Computed values

Formula; Case; Functional; Remark; Gain of s electrons in the atom's sphere (relative to the same atom without the defect)
amorphous indium gallium oxide with an atomic In:Ga ratio of 1:5; "In atom (with a share of the trapped electrons; neighbours O at 2.10, 2.16 and 2.24 Å; nearest metal Ga at 2.64 Å; 1.35 Å from the defect) at an O vacancy (charge 0; the missing O was bonded to 1 In and 2 Ga; nearest metals In at 1.4 Å, Ga at 1.5 Å, Ga at 2.5 Å, In at 3.4 Å and Ga at 3.6 Å)"; r2SCAN meta-GGA; a learned potential made the glass; 0.15
amorphous gallium zinc oxide with an atomic Ga:Zn ratio of 1:1; "Ga atom (with a share of the trapped electrons; neighbours O at 1.84 and 1.84 Å; H at 1.79 Å; nearest metal Ga at 2.31 Å; 1.44 Å from the defect) at an O vacancy holding one H (charge -1; as H on metal; the missing O was bonded to 2 Ga and 1 Zn; nearest metals Ga at 1.4 Å, Ga at 2.0 Å, Zn at 2.0 Å, Ga at 3.3 Å and Ga at 3.5 Å)"; r2SCAN meta-GGA; "a learned potential made the glass; metals trap two of the electrons; includes a lasting rearrangement of the glass"; 0.12
amorphous In-Ga-Zn-O (In:Ga:Zn = 5:1:3); "In atom (with a share of the trapped electrons; neighbours O at 2.07, 2.20, 2.30 and 2.44 Å; nearest metal In at 2.90 Å; 1.64 Å from the defect) at an O vacancy with one H 2.5 Å away (charge -1; as H on metal; the missing O was bonded to 3 In and 1 Zn; the metals nearest to the vacant site are In at 1.6 Å, In at 1.8 Å, Zn at 2.7 Å, In at 2.7 Å and In at 3.3 Å)"; r2SCAN meta-GGA; "a learned potential made the glass; metals trap two of the electrons, and in HSE06 such forms are almost never as stable as charge +1"; 0.11
amorphous In-Ga-Zn-O (In:Ga:Zn = 2:1:1); "In atom (with a share of the trapped electrons; neighbours O at 2.17, 2.18, 2.20, 2.37 and 2.37 Å; nearest metal In at 2.86 Å; 2.74 Å from the defect) at interstitial H (charge -1; as a hydroxyl; nearest metals Zn at 2.6 Å, Ga at 2.7 Å, In at 2.7 Å, In at 2.7 Å and Zn at 3.1 Å)"; r2SCAN meta-GGA; "a learned potential made the glass; it may ionize in a larger cell; metals trap two of the electrons, and in HSE06 such forms are almost never as stable as charge +1"; 0.10